DFT results

We ran r²SCAN on La₂Ni₅Zn₂ in R3̄m, no. 166 and found that its unscreened plasma frequency is 2.72 eV, its √⟨v_F²⟩ is 3.06 ×10⁵ m/s, its bulk resistivity × electron mean free path is 21.5 ×10⁻¹⁶ Ω m², its plasma frequency along the direction where it is lowest is 2.66 eV, its largest principal plasma frequency is 2.84 eV and its resistivity–mean free path product along the best axis is 20.5 ×10⁻¹⁶ Ω m².
We ran r2SCAN+rVV10 on Y8Ge3Se3S in R-3m and found that its unscreened plasma frequency is 2.35 eV, its √⟨v_F²⟩ is 3.97 ×10⁵ m/s, its bulk resistivity × electron mean free path is 38.4 ×10⁻¹⁶ Ω m², its plasma frequency along the direction where it is lowest is 2.34 eV, its largest principal plasma frequency is 2.38 eV and its resistivity–mean free path product along the best axis is 35.7 ×10⁻¹⁶ Ω m².
We ran r2SCAN+rVV10 on In₄PbBi₃ in I4/mcm, no. 140 and found that its unscreened plasma frequency is 4.10 eV, its √⟨v_F²⟩ is 6.61 ×10⁵ m/s, its bulk resistivity × electron mean free path is 21.4 ×10⁻¹⁶ Ω m², its plasma frequency along the direction where it is lowest is 2.54 eV, its largest principal plasma frequency is 4.69 eV and its resistivity–mean free path product along the best axis is 16.7 ×10⁻¹⁶ Ω m².
When FrV₅Te₈ in C2/m, no. 12 is calculated with r2SCAN+rVV10, the unscreened plasma frequency is 0.83 eV, the √⟨v_F²⟩ is 1.25 ×10⁵ m/s, the bulk resistivity × electron mean free path is 104 ×10⁻¹⁶ Ω m², the plasma frequency along the direction where it is lowest is 0.72 eV, the largest principal plasma frequency is 0.90 eV and the resistivity–mean free path product along the best axis is 93.5 ×10⁻¹⁶ Ω m².